DFT results

[PBEsol] Ti2VC2Si (P3m1) (remark: without LO-TO splitting): ω_max(Γ) = 699 cm⁻¹
[PBEsol] LaPt2Ag3 (P6/mmm): electronic density of states near the Fermi level (within about 0.2 eV) = 0.257 states/eV per atom, shear modulus (VRH average) = 49.66 GPa, E_VRH = 132.3 GPa, elastic stiffness coefficient c11 = 196.9 GPa, elastic stiffness coefficient c12 = 107.5 GPa, elastic stiffness coefficient c13 = 85.21 GPa
[PBEsol] Rb2NaLiZn2O4 (Cm): electron effective mass = 0.30 m_e
[SevenNet-0 (machine-learned potential)] TiMo2AlC2 MAX phase: shear modulus (VRH average) = 66.80 GPa, E_VRH = 178.5 GPa, elastic stiffness coefficient c11 = 299.3 GPa, elastic stiffness coefficient c12 = 136.2 GPa, elastic stiffness coefficient c13 = 135.8 GPa, elastic stiffness coefficient c33 = 233.6 GPa
[HSE06] LaAgMgCd4 (P4/mmm): electronic density of states near the Fermi level (within about 0.2 eV) = 0.632 states/eV per atom
[PBEsol] In4As3Sb (R3m), -0.5% biaxial strain in the (0001) plane: lowest zone-center optical phonon frequency (negative if imaginary) = 29.06 cm⁻¹
[PBEsol] TiNbRu6 (P4/mmm): elastic stiffness coefficient c33 = 400.2 GPa, elastic stiffness coefficient c44 = 165.7 GPa, isotropic Poisson ratio (VRH) = 0.303, aggregate compressional wave velocity VP = 6.448 km s⁻¹, aggregate shear-wave velocity VS = 3.431 km s⁻¹, elastic Debye temperature θD = 473.2 K
[PBEsol] TaAgCu2 (Fm-3m): B0 = 186 GPa